With DFT-PBEsol, we obtain for Ga<sub>2</sub>N<sub>5</sub>Sb<sub>2</sub>Y (I-4m2, tetragonal) a density of 5.949 g/cc, an average nearest-neighbor distance ⟨d<sub>NN</sub>⟩ of 2.103 angstrom, a lattice parameter a of 3.489 angstrom, a c lattice constant of 24.86 angstrom and an avg. distance from Sb to its 4 NNs of 2.236 angstrom.